{"compound": "CaTi2O4-type magnesium aluminium oxide", "system": "uniaxially strained by +0.5% along [001]", "method": "evGW0@r2SCAN", "theoretical direct band gap [eV]": 8.598}
{"compound": "InAl3Ga2N6", "space_group": "Cm", "method": "DFT-PBEsol", "lowest Γ-point phonon frequency excluding acoustic modes (imaginary reported as negative) [cm-1]": 137.5, "average ε_∞": 5.466, "polarization-averaged long-wavelength refractive index": 2.338}
{"compound": "CsAlS2", "space_group": "C2/c", "system": "uniaxially strained by +1.6% along [010]", "method": "DFT (r2SCAN)", "energy difference ΔE with respect to the unstrained lattice [meV per atom]": 0.455, "applied uniaxial stress (σ > 0 for tension) [GPa]": 0.290}
{"compound": "MgZnO2", "space_group": "P-4m2", "system": "5 GPa", "method": "DFT (r2SCAN)", "cell volume per atom [Å³ per atom]": 11.4}
{"compound": "rock salt zirconium(III) nitride", "system": "(111) in-plane biaxial strain of +3%", "method": "HSEsol", "electronic density of states near the Fermi level (within about 0.2 eV) [states/eV per atom]": 0.275, "average band velocity magnitude at E_F [10⁵ m/s]": 11.89}
{"compound": "GaAlBP3", "space_group": "Imm2", "method": "PBEsol+D3(BJ)-ATM", "lowest Γ-point phonon frequency excluding acoustic modes (imaginary reported as negative) [cm-1]": 102.2}
{"compound": "KIBr2", "space_group": "R-3m", "method": "DFT (r2SCAN)", "remark": "without LO-TO splitting", "highest-frequency Γ mode without LO–TO splitting [cm-1]": 163}
{"compound": "orthorhombic diantimony triselenide", "space_group": "Pnma", "system": "(010) in-plane biaxial strain of -1%", "method": "SevenNet-0+D3(BJ) (machine-learned potential)", "lowest Γ-point phonon frequency excluding acoustic modes (imaginary reported as negative) [cm-1]": 18.03}
{"compound": "Na2PtI6", "space_group": "R-3", "system": "uniaxially strained by -3% along [11-20]", "method": "HSEsol", "theoretical energy gap [eV]": 1.66}
{"compound": "BaSrO4", "space_group": "Amm2", "method": "DFT-PBEsol", "static relative permittivity": 8.1}
{"compound": "SrIn4", "space_group": "I4/mmm", "system": "on the lattice of KIn4", "method": "DFT-PBEsol", "lowest Γ-point phonon frequency excluding acoustic modes (imaginary reported as negative) [cm-1]": 15.26}
{"compound": "Li2HfBr6", "space_group": "P-31m", "method": "r2SCAN+D3(BJ)", "heat of formation [eV per atom]": -1.88}
{"compound": "CdHg3SeS2Te", "space_group": "Cm", "method": "DFT-PBEsol", "heat of formation [eV per atom]": -0.26}
{"compound": "β-trigermanium tetranitride", "system": "(10-10) in-plane biaxial strain of -2%", "method": "GW (G₀W₀@r2SCAN)", "theoretical direct band gap [eV]": 4.257}
{"compound": "Zr3Au2Ga", "space_group": "P4/mmm", "method": "DFT (r2SCAN)", "theoretical density [g cm⁻³]": 10.67, "avg. NN distance r_NN [angstrom]": 2.954, "lattice constant a [angstrom]": 3.061, "lattice parameter c [angstrom]": 12.25, "⟨d_NN⟩ (Ga site, 12-fold coordination) [angstrom]": 2.969}
{"compound": "BaCuAlSi2", "space_group": "I-4m2", "method": "DFT-PBEsol", "remark": "without LO-TO splitting", "highest-frequency Γ mode without LO–TO splitting [cm-1]": 358}
{"compound": "Zn4HgSTe4", "space_group": "R3m", "method": "DFT-PBEsol", "heat of formation [eV per atom]": -0.37}
{"compound": "TiMo3S4Te4", "space_group": "P3m1", "system": "uniaxially strained by +1% along [11-20]", "method": "rVV10", "remark": "without LO-TO splitting", "highest-frequency Γ mode without LO–TO splitting [cm-1]": 398}
{"compound": "FrCdCl3", "space_group": "Pm-3m", "method": "PBE0", "theoretical energy gap [eV]": 3.76}
{"compound": "IrSb", "space_group": "P63/mmc", "method": "DFT-PBEsol", "bulk elastic modulus [GPa]": 181}
{"compound": "Ba2Sr2P2O", "space_group": "I4/mmm", "system": "-1% biaxial strain in the (001) plane", "method": "hybrid DFT (HSE06)", "theoretical direct band gap [eV]": 1.227, "energy difference ΔE with respect to the unstrained lattice [meV per atom]": 2.153, "mean in-plane stress (negative in compression) [GPa]": -1.242}
{"compound": "K2AcLaSe4", "space_group": "P2/m", "method": "DFT-PBEsol", "remark": "without LO-TO splitting", "highest-frequency Γ mode without LO–TO splitting [cm-1]": 159}
{"compound": "Ca3Ni2O5", "space_group": "Immm", "method": "DFT-PBEsol", "electronic density of states near the Fermi level (within about 0.2 eV) [states/eV per atom]": 0.414, "DOS spin polarization near E_F [%]": -49.04, "maximum local spin moment [μB]": 0.259}
{"compound": "YNi6P4", "space_group": "P-6m2", "method": "rVV10", "heat of formation [eV per atom]": -0.60}
{"compound": "Hf2MoPt", "space_group": "Fm-3m", "method": "WC", "electronic density of states near the Fermi level (within about 0.2 eV) [states/eV per atom]": 0.352, "average band velocity magnitude at E_F [10⁵ m/s]": 4.458}
{"compound": "Cs2TeN2", "space_group": "R-3m", "method": "AM05", "lowest Γ-point phonon frequency excluding acoustic modes (imaginary reported as negative) [cm-1]": 50.60}
{"compound": "Pt8Pd2ZnHg", "space_group": "I4/mmm", "method": "MACE-MPA-0 (machine-learned potential)", "remark": "without LO-TO splitting", "highest-frequency Γ mode without LO–TO splitting [cm-1]": 189}
{"compound": "HfSnS2Se2", "space_group": "P-3m1", "method": "rev-vdW-DF2", "remark": "without LO-TO splitting", "highest-frequency Γ mode without LO–TO splitting [cm-1]": 332}
{"compound": "ZrZnCu", "space_group": "P-6m2", "method": "AM05+SOC", "electronic density of states near the Fermi level (within about 0.2 eV) [states/eV per atom]": 0.585, "average band velocity magnitude at E_F [10⁵ m/s]": 4.262}
{"compound": "CsRb2BiF6", "space_group": "R3", "method": "DFT-PBEsol", "average ε_∞": 2.300, "polarization-averaged long-wavelength refractive index": 1.517, "extraordinary minus ordinary refractive index": -0.013}
{"compound": "FePt2Ni", "space_group": "P4/mmm", "system": "uniaxially strained by -2.25% along [001], zero transverse strain", "method": "DFT (r2SCAN)", "lowest Γ-point phonon frequency excluding acoustic modes (imaginary reported as negative) [cm-1]": 110.4}
{"compound": "TiAgAu", "space_group": "I4mm", "method": "hybrid DFT (HSE06)", "theoretical energy gap [eV]": 0.00}